With HSE, we obtain for SnSi3C2Ge2 (Fmm2, no. 42) a theoretical VBM–CBM gap of 0.00 eV. Calculations on Mn4AuSiC2 (P-6m2, no. 187) with r²SCAN yield a unit-cell edge length a of 2.907 Å and a unit-cell edge length c of 12.42 Å. With r²SCAN, we obtain for a Si-for-P substitution (Si_P) in Al4PAsSb2 (Amm2, no. 38) (substituted fraction x = 1/4) a unit-cell edge length a of 4.154 Å, a b lattice parameter of 8.329 Å, a unit-cell edge length c of 11.81 Å, an average bond length at the dopant site (4 nearest neighbors) of 2.463 Å and a volumetric strain based on volume per atom of 0.725 %. Calculations on the (101) surface of Pt4NiAu (P4/mmm) (10.7 Å film) with HSE (remark: doubtful: it includes the strain energy of another functional's geometry) yield a surface energy γ of 1.53 J/m2. Calculations on the (100) surface of Zr2AuGe2 (P4/mbm, no. 127) (6.8 Å thick) with LDA yield a workfunction of 3.66 eV. With r²SCAN, we obtain for InAl5N3As3 (Cm) a formation energy from the elements of -0.59 eV/atom. With r²SCAN, we obtain for a neutral Cu-on-Si antisite (Cu_Si) in tricopper silicide (Pmmn, no. 59) (32-atom cell, Si-rich growth conditions) an energy of formation of 0.27 eV. Calculations on a Se-for-Bi substitution (Se_Bi) in SrAuBi (P6_3/mmc, no. 194) (substituted fraction x = 1/8) with HSE yield a theoretical gap between the highest occupied and lowest unoccupied levels of 0.000 eV. With HSEsol, we obtain for VRuRhZn (F-43m, no. 216) a DOS near E_F (about ±0.4 eV) of 0.248 states/eV per atom. With GGA-PBEsol, we obtain for Sc4AsS2 (P2_1/m, no. 11) (remark: doubtful: it relaxed to a cell whose proportions differ from the given one's by over 8%) a DOS near E_F (about ±0.4 eV) of 0.585 states/eV per atom. Calculations on the (100) surface of YBiSe (P4/nmm, no. 129) (10.6 Å thick) with GGA-PBEsol yield a workfunction of 4.59 eV. Calculations on a neutral C vacancy (V_C) (site 1 of 3) in ZrTi3C3N (R3m, no. 160) (32-atom supercell, referenced to the pure elements) with r²SCAN yield an energy of formation of 1.56 eV. Calculations on the (001) surface of Fe2Pt2Ni5 (C2/m) (18.7 Å film) with EAM (force field) yield a surface energy γ of 2.22 J/m2. With GAM, we obtain for the (10-10) surface of Pd2Ag7 (P-31m, no. 162) (17.0 Å thick) (remark: doubtful: it includes the strain energy of another functional's geometry) a surface energy γ of 0.86 J/m2. Calculations on a neutral Be-on-P antisite (site 2 of 4) in BeP2 (P21/c) (24-atom cell, Be-rich) with r²SCAN yield an energy of formation of 2.16 eV. Calculations on LiScI4 (C2/m, no. 12) with rVV10 yield a formation energy from the elements of -1.58 eV/atom.